First-principles data

α-quartz SiO$_2$, Sn$_{Si}$-S$_{O}$ pair, net spin 1 μB at charge +1 and 0 μB at charge 0 by HISS (remark: this method missed its lab check) -> (+1/0) thermodynamic transition level above the valence band edge 1.98 eV, (+1/0) thermodynamic transition level below the conduction band edge 7.00 eV
amorphous Ga-Zn-O with Ga:Zn = 1:1, Ga atom (bonded to 4 O; 3.85 Å from the defect) at interstitial H (charge +1; as a hydroxyl; nearest metals Zn at 2.5 Å, Ga at 2.5 Å, Ga at 2.5 Å, Ga at 2.6 Å and Zn at 2.8 Å) by r2SCAN meta-GGA (remark: such values missed their lab check; a learned potential made the glass; includes a lasting rearrangement of the glass) -> nuclear quadrupole coupling constant C_Q of ⁷¹Ga 11.7 MHz, quadrupolar asymmetry 0.80
a-InGaZnO (In:Ga:Zn = 4:1:1), O atom (bonded to 2 In and 1 Ga; 3.21 Å from the defect) at an O vacancy (charge 0; the missing O was bonded to 4 In; nearest metals In at 2.0 Å, In at 2.1 Å, In at 2.5 Å, In at 2.7 Å and Ga at 3.4 Å) by r2SCAN meta-GGA (remark: such values missed their lab check; a learned potential made the glass) -> ¹⁷O quadrupole coupling C_Q (eQV_zz/h) 5.22 MHz, quadrupolar asymmetry 0.14
hydroxyl-terminated hexagonal La$_2$O$_3$(0001) with a surface OH density of 10.0 nm⁻², reaction O-H* + AlMe3 → O-AlMe2* + CH4 (first ligand exchange), 1.20 nm² cell by r2SCAN+rVV10 (remark: other bonds change too) -> Al–O distance for the bond formed in the reaction, in the product 1.76 angstrom